Calculated properties

Within r2SCAN meta-GGA, an O atom (bonded to 3 Ga; 2.23 Å from the defect) at an O vacancy (charge +2; the missing O was bonded to 3 Ga; nearest metals Ga at 2.2 Å, Ga at 2.5 Å, Ga at 2.5 Å, Ga at 3.0 Å and Ga at 3.6 Å) in non-crystalline Ga2O3 (remark: such values missed their lab check; a learned potential made the glass) is found to have a quadrupole coupling C_Q of ¹⁷O of 6.76 MHz and a field-gradient asymmetry η of 0.17.